Computed values

- amorphous InGaZnO4 of low density (5.53 g/cm³), In atom (with a share of the trapped electrons; neighbours O at 2.06, 2.11 and 2.14 Å; nearest metal In at 2.87 Å; 2.76 Å from the defect) at an O vacancy (charge 0; the missing O was bonded to 3 In and 1 Ga; nearest metals In at 2.2 Å, Ga at 2.2 Å, In at 2.4 Å, In at 2.8 Å and In at 3.0 Å): r2SCAN ΔSCF (remark: not checked against measurements; a learned potential made the glass) In 3d binding energy relative to the average for indium in the defect-free film 0.04 eV